| Compound | Symmetry | Method | Hydrostatic piezoelectric charge coefficient [pC/N] | Largest shear component of the piezoelectric tensor d$_{ij}$ [pC/N] | k²_max (thickness-shear mode) [%] |
|---|---|---|---|---|---|
| Br$_{3}$CaISr | Pc, No. 7 | r2SCAN+rVV10 | 5.4 | 28.5 | 7.8 |